DFT results

Within HSE06 hybrid DFT, a P vacancy near the interface between Al2O3 and In-terminated InP(001) (4.9 Å into the InP from interface 2, the lower cation-terminated (001) face of InP against Al2O3, at a site bonded to 4 In) (remark: one site in one model; shallow levels aren't counted) is found to have a stable charge state at the VBM of InP of 3 e and a thermodynamically stable charge state at EF = E_CBM in InP of -1 e.